Computed values

| crystal | space group | system | theory | remark | mean nearest-neighbour distance [Å] | vertical distance between the film's topmost and bottommost nuclei [Å] | shortest interatomic distance [Å] |
|---|---|---|---|---|---|---|---|
| Zr3N2 | R-3c, no. 167 | (0001) surface plane, 5.2-Å-thick slab | PBEsol | - | 2.092 | 4.274 | 2.052 |
| ω-Zr | P6/mmm | (0001) surface, 11.4 Å film | PBEsol | - | 2.947 | 8.961 | 2.868 |
| Ca3NAs | Pnma | (001) surface, 10.0 Å film | PBEsol | - | 2.452 | 8.936 | 2.207 |
| CrS2 | I-42d, no. 122 | (110) surface plane, 7.2-Å-thick slab | LDA | doubtful: the cells may differ in a second way, such as a distortion that only some of them made, so their differences needn't come from the stated change | 2.145 | 5.280 | 2.091 |